First-principles data

* (110) Cr3 Si4 surface in I4/mmm, 10.7 Å thick layer: hybrid DFT (HSE06) work function 4.34 eV
* HfWO4 in P4/nmm, (100) surface, 5.3 Å film: DFT (r2SCAN) (remark: doubtful: the cells may differ in a second way, such as a distortion that only some of them made, so their differences needn't come from the stated change) work function 3.38 eV
* (0001) In1 Pt3 surface in P63/mmc, 4.6 Å thick layer: DFT (r2SCAN) work function 5.02 eV
* (100) Ge2 Pd2 Sr1 surface in I4/mmm, 6.6 Å thick layer: DFT (r2SCAN) work function 3.62 eV
* FePt4Ni3 in I4/mmm, (100) surface, 3.8 Å film: DFT-PBEsol work function 5.43 eV
* ZrTiPdIn in P4mm, (110) surface, 10.6 Å film: rev-vdW-DF2 work function 4.23 eV
* (0001) Nb3 W1 surface in R-3m, 5.6 Å thick layer: DFT (LDA) work function 3.89 eV
* Ta3MoN4 in P2/m, (110) surface, 10.0 Å film: hybrid DFT (HSE06) work function 4.31 eV
* Hf3TaRh2 in P4/mmm, (110) surface, 4.6 Å film: r2SCAN+SOC work function 3.99 eV
* (100) Au2 Zr1 surface in I4/mmm, 7.1 Å thick layer: hybrid DFT (HSE06) work function 4.04 eV
* (110) Pt1 Rh4 Ti5 surface in P4/mmm, 6.1 Å thick layer: HSEsol work function 4.45 eV
* Ta2Nb5 in I4/mmm, (110) surface, 11.6 Å film: hybrid DFT (HSE06) work function 4.76 eV
* Ag1 O3 Se1, neutral selenium vacancy in a sheet, 20-site supercell: DFT-PBEsol (remark: doubtful) work function 6.24 eV
* (111) Mo1 Zn3 surface in Pm-3m, 8.8 Å thick layer: MS1 work function 4.44 eV
* (010) In1 La2 surface in Pnma, 11.1 Å thick layer: DFT (r2SCAN) work function 3.08 eV
* (010) Ba3 Ge2 Mg1 surface in Ibam, 7.7 Å thick layer: DFT-PBEsol (remark: doubtful) work function 1.83 eV
* (010) Ag2 Te3 surface in Immm, 8.7 Å thick layer: DFT (r2SCAN) work function 3.90 eV
* (11-20) N2 Y3 surface in R-3m, 6.9 Å thick layer: DFT-PBEsol work function 2.91 eV
* La2Ni2In in P4/mbm, (100) surface, 3.8 Å film: DFT (r2SCAN) (remark: doubtful) work function 2.39 eV
* (11-20) Ag3 Al1 surface in R-3m, 7.2 Å thick layer: DFT-PBEsol work function 4.35 eV
* (110) N5 Ti1 Zr4 surface in I4/m, 10.0 Å thick layer: DFT-PBEsol work function 2.38 eV
* (100) Ba1 P1 Ru1 Zn1 surface in P4/nmm, 7.9 Å thick layer: optB88-vdW work function 3.01 eV
* (10-10) In1 Sc1 Zr1 surface in P63/mmc, 4.3 Å thick layer: hybrid DFT (HSE06) work function 3.53 eV
* NbRuAu in Cmcm, (100) surface, 9.2 Å film: DFT (r2SCAN) work function 4.12 eV